Computed values

* orthorhombic MnFe$_4$Ga (No. 65): GGA-PBEsol net magnetic moment 0.55 μB/atom
* rhombohedral MgV$_2$S$_3$ (No. 167): GGA-PBEsol net magnetic moment 0.00 μB/atom
* orthorhombic CaHgGe (No. 62): r2SCAN+rVV10 net magnetic moment 0.00 μB/atom
* monoclinic La$_2$SbO$_5$ (No. 14): r2SCAN+rVV10 net magnetic moment 0.00 μB/atom
* Ni6PdPt (Fm-3m): r²SCAN net magnetic moment 0.68 μB/atom
* orthorhombic SrMg$_4$O$_5$ (No. 59): r²SCAN net magnetic moment 0.00 μB/atom
* MoAu3P2 (P-6m2): r2SCAN+rVV10 net magnetic moment 0.00 μB/atom
* cubic TaV$_2$In (No. 225): r²SCAN net magnetic moment 0.00 μB/atom
* monoclinic MgVO$_2$ (No. 13): r²SCAN net magnetic moment 0.00 μB/atom
* Na3MnO4 (Pmn21): r2SCAN+U (remark: the magnetic order is undecided) net magnetic moment 0.25 μB/atom
* monoclinic Cu$_2$PtRuO$_5$ (No. 10): r²SCAN net magnetic moment 0.11 μB/atom
* NaCl-type thorium mononitride: DFT-LDA net magnetic moment 0.00 μB/atom
* monoclinic Ge$_2$C (No. 12): r²SCAN net magnetic moment 0.00 μB/atom
* hexagonal GaSi$_3$N$_5$ (No. 174): r²SCAN net magnetic moment 0.00 μB/atom
* monoclinic GaHfF$_7$ (No. 14): r²SCAN net magnetic moment 0.00 μB/atom
* CaCu2Co2AuGe2O12 (Pnnn): HSE net magnetic moment 0.05 μB/atom
* Be3Bi2P4 (P1): r2SCAN+rVV10 net magnetic moment 0.00 μB/atom
* orthorhombic BaFeTe$_3$ (No. 41): r2SCAN+rVV10 net magnetic moment 0.00 μB/atom
* RuSbO4 (I41md, No. 109): LAK net magnetic moment 0.00 μB/atom
* NbMoO2 (P21/c): r²SCAN (remark: the magnetic order is undecided) net magnetic moment 0.03 μB/atom
* triclinic Pt$_2$TeSe$_4$ (No. 2): r2SCAN+rVV10 net magnetic moment 0.00 μB/atom
* orthorhombic Tc$_4$As$_3$ (No. 62): r²SCAN net magnetic moment 0.00 μB/atom
* tetragonal ScCrO$_4$ (No. 141): r2SCAN+U net magnetic moment 0.17 μB/atom
* BePtSe3 (P63/mmc): r2SCAN+rVV10 net magnetic moment 0.00 μB/atom
* BaWF8 (P4/nmm): r²SCAN net magnetic moment 0.00 μB/atom
* triclinic CoSi$_2$Bi (No. 2): r2SCAN+rVV10 net magnetic moment 0.00 μB/atom
* triclinic CoZnB (No. 2): r²SCAN net magnetic moment 0.00 μB/atom
* monoclinic La$_2$Mn$_2$Ge$_2$N (No. 12): r²SCAN net magnetic moment 0.00 μB/atom
* trigonal Y$_6$Sc$_3$C$_2$N$_6$ (No. 162): r2SCAN+rVV10 (remark: the magnetic order is undecided) net magnetic moment 0.06 μB/atom
* tetragonal ErMn$_2$Si$_2$ (No. 139): r²SCAN (remark: 4f moments left out) net magnetic moment 0.00 μB/atom
* rhombohedral YAl(BO$_3$)$_2$ (No. 148): r²SCAN net magnetic moment 0.00 μB/atom
* orthorhombic HfO(C$_2$O$_4$) (No. 62): r2SCAN+rVV10 net magnetic moment 0.00 μB/atom